The reaction Ge2H6(g) → GeH3* + GeH3* (dissociative adsorption; the two halves go to facing atoms of two dimer rows) at whichever two nearby dimer atoms give the lowest path (bare Si and bare Si) on clean Si(001)-(2×1) modelled with a four-dimer supercell (1.18 nm² simulation cell) was studied in r2SCAN+rVV10 (remark: this method missed its lab check on barriers; a spin crossing wasn't calculated; a state with two lone dangling bonds may have a lower, spin-polarized form; its electronic state is in doubt), where its backward reaction barrier equals 2.17 eV.